crystal; symmetry; case; functional; remark; formation energy [eV/atom]; lab value
Sr2TiRuO6; I4/m, tetragonal; -; revPBE; doubtful: it includes the strain energy of another functional's geometry; -2.46; -
TaNb5Bi6; Cm, monoclinic; -; LDA; -; 0.26; -
LaScO3; P3m1, trigonal; -; r2SCAN; doubtful: it includes the strain energy of another functional's geometry; -3.59; -
InGaTe2; P63mc, hexagonal; -; LDA; -; -0.28; -
NaInBr4; P3m1; -; LDA; -; -1.07; -
Sn4S5Se3; Cm, monoclinic; Cm order with 50% unlike pairs; LDA; -; -0.43; -
MgCdPb2O4; Pm; -; MACE-MPA-0 (machine-learned potential); -; -1.52; -
Zr6AlSb; C2/m, monoclinic; -; PBEsol; -; -0.34; -
ZrPdTe4; P-3m1, trigonal; -; rev-vdW-DF2; -; -0.58; -
Ni3Ga2Sn2; Cm, monoclinic; -; SevenNet-l3i5 (machine-learned potential); -; -0.28; -
CrTaNbC3; Amm2, orthorhombic; spins ferromagnetic; PBEsol; -; -0.34; -
SiO2; I-4; -; rSCAN; doubtful: it includes the strain energy of another functional's geometry; -3.05; SiO2 (amorphous, glass): formation enthalpy = -903.49 kJ/mol